Calculated properties

An O atom (bonded to 1 Ga and 2 Zn at 1.82 to 1.95 Å) (the 2nd highest in coupling of 3 such) in non-crystalline Ga-Zn oxide of metal composition Ga:Zn = 1:1 (quenched sample no. 5, free of defects) was studied in LAK on r²SCAN geometries (remark: such values missed their lab check; a learned potential made the glass), where its ¹⁷O quadrupolar coupling constant C_Q equals 4.16 MHz.
the entrance-channel complex of the gas-phase Ti(CH3)(NH2)Cl2 + NH3 → Ti(CH3)(NH2)2Cl + HCl protolysis (spin-zero state) was studied in ωB97M-V//ωB97X-D3(BJ) (remark: not checked against measurements), where its relative enthalpy ΔH at 298 K (isolated reactants taken as zero) equals -58.0 kJ/mol.
Within HSE06 (partly with r²SCAN force constants) + T-matrix and Boltzmann transport, Rh on Si's site in beta-Si3N4 (P63/m) (charge +1, no free-carrier scattering, averaged over directions) (remark: the same calculation in r2SCAN missed its lab check on dopants that give free carriers; the defect's scattering is probably a little low; may not be converged in the phonon mesh; rough, as it's largely extrapolated to long waves; this method makes the pure crystal's conductivity far too high) is found to have a lattice part of the thermal conductivity at 300 K with 1 × 10²¹ defects per cm³ of 21.0 W/m·K.
Within PBEsol at r²SCAN's lattice, the (Be_Ga–P_N) defect complex in wurtzite GaN (charge state +1, C1 symmetry) is found to have an average Be–N bond length over 3 bonds to the defect Be of 1.699 angstrom.
the protolysis reaction ZrF4(g) + (CH3)2NNH2(g) → Zr(CH3N(CH3)NH)F3(g) + HF(g) was studied in PBE0-D3(BJ) on a saddle from the learned potential OrbMol-v2 (remark: not checked against measurements; DFT didn't confirm this saddle), where its electronic energy of the singlet transition state relative to the separated reactants equals 19.7 kJ/mol.
The recoil ejection of Zn from the surface of rearranged form of fluorinated wurtzite ZnO(10-10), with F (kick along the outward normal to the Zn atom, which has 4 Zn-F and 1 Zn-O bonds to the surface and lies 1.34 Å below the highest atom, 1.34 nm² cell at 0 K, one trajectory after a recoil of 4.854 eV, the departing fragment being the kicked atoms with any ligands that hung on them, less any that have broken away) was studied in r²SCAN molecular dynamics (remark: may be off, as the trajectory didn't conserve energy well), where its peak force opposing the fragment's departure equals 3.63 eV/Å and its Δz at F_max for the departing fragment equals 0.46 angstrom.
One He atom in amorphous-phase SnO2 (at one cell's bottleneck, in a ring of 5 Sn and 5 O atoms, centred 1.83 Å from the nearest atom of the undisturbed glass, closest contact He to O 2.13 Å) was studied in r²SCAN+rVV10 (remark: not checked against measurements; a learned potential made the glass), where its activation energy for permeation, from the gas phase to the top of the easiest path through the glass equals 1.07 eV, its diffusion barrier (highest point on the lowest-barrier path through the glass, relative to the lowest-energy site) equals 0.96 eV and its zero-point energy correction to the permeation barrier equals 0.07 eV.
Within harmonic transition-state theory on rev-vdW-DF2, the reaction W((CH3)3CN)* → W(CH3C(CH2)(CH3)N)* + H* on W(110) (remark: this method missed its lab check on barriers; the barrier may be too low, as DFT didn't follow the whole path) is found to have a log10(k_rev/s⁻¹) at 300 °C, per site at unit coverages of 4.6.
Within r²SCAN on HSE06 geometries, a Rh_Ti center in rutile TiO2 (charge +1, spin 1, about Cs symmetry, nucleus: Rh with 6 O at 1.82 to 1.99 Å, part of the defect and with the most spin) (remark: transition-metal guests' couplings missed their lab check; the orbital term is left out, and may be large) is found to have an isotropic hyperfine constant a_iso of rhodium-103 of 33.8 MHz and an anisotropic ¹⁰³Rh hyperfine constant b (A∥ = a + 2b) of -9.03 MHz.
Within transition-state theory on RPBE with PBEsol's prefactor, an isolated Sn adatom at a close-packed step edge of Ta(110) (remark: the same calculation in r2SCAN+rVV10 missed its lab check on barriers) is found to have a hop frequency per pathway along the bottom of the step at 25 °C of 5.6e+06 s⁻¹, a hop frequency per pathway along the bottom of the step at 100 °C of 7.4e+07 s⁻¹, a hop frequency per pathway along the bottom of the step at 250 °C of 1.4e+09 s⁻¹ and a hop frequency per pathway along the bottom of the step at 400 °C of 7.1e+09 s⁻¹.
An ordered monolayer of the alcohol C8H18O (R-OH → RO* + H*, R = octyl, H* on a surface anion) on bare monoclinic ZrO2(-111) (2.25 molecules per nm², 1 per cell) was studied in rev-vdW-DF2 (remark: this kind of calculation missed its lab check; such changes were mostly too negative), where its coating-induced vacuum level shift without band bending equals -1.05 eV.
an interstitial Pt solute atom in hydrogenated amorphous silicon carbonitride SiCN:H (39% H) (E_F at midgap) was studied in DD-PBE0 on r²SCAN geometries (remark: not checked against measurements; the glass is a bond-switching model), where its ground-state charge state equals 0.00 e.
Within HSE06 on r²SCAN geometries, an O atom (bonded to 3 In; 3.92 Å from the defect) at interstitial H (charge -1; as H on metal; nearest metals In at 1.8 Å, In at 2.2 Å, In at 2.8 Å, In at 3.0 Å and In at 3.3 Å) in non-crystalline In-Zn oxide of metal composition In:Zn = 5:1 (remark: such values missed their lab check; a learned potential made the glass; the structure isn't a minimum in HSE06; usually not the lowest form at this charge) is found to have a ¹⁷O quadrupolar coupling constant C_Q of 3.00 MHz.
Within HSE06 ΔSCF, an N atom (bonded to 3 Ga at 1.86 to 2.02 Å and 1 Al at 1.91 Å; 3.2 Å from the defect's centre; 1.7 Å into the Al0.25Ga0.75N from the interface at the N face (000-1) of GaN) at an N vacancy (charge +3; 1.6 Å into the Al0.25Ga0.75N from the interface at the N face (000-1) of GaN) in a stack of Al0.25Ga0.75N/GaN(0001) with the Al0.25Ga0.75N coherently strained to the substrate (remark: atoms' shifts narrowly missed their lab check; one small model of the interface; the alloy is an ordered stand-in) is found to have a XPS binding-energy shift of N 1s from the same atom's defect-free value of 1.34 eV.
Diffusion of interstitial N in Cu2O (Pn-3m) (path: the lowest for long-range travel, charge +1) was studied in DD-r²SCAN (remark: a rival form or path lies close; the supercell may bias an open shell's anisotropy; not checked against measurements), where its rate of change of the diffusion barrier with equibiaxial tensile strain in the (001) plane, lowest value over orientations equals -11 meV/%, its rate of change of the diffusion barrier with equibiaxial tensile strain in the (001) plane, highest value over orientations equals 50 meV/%, its smallest signed change in migration barrier per unit tensile strain over all orientations, uniaxial stress along [110] equals -28 meV/% and its highest change in migration barrier per unit tensile strain over all orientations, uniaxial stress along [110] equals 45 meV/%.
interstitial H near the interfaces of ZrO2 on an interfacial SiO2 layer on Si(001) (1.0 Å into the amorphous ZrO2 from interface 3, the second interface of SiO2 with ZrO2, bonded to 1 O at charge +1, bonded to 2 Zr at charge -1, Fermi level at the VBM of Si, against H2 molecules) was studied in HISS (remark: one site in one model; not converged with the cell's size; its depth differs with its charge; not checked against measurements), where its defect formation energy in charge state -1 equals 1.01 eV.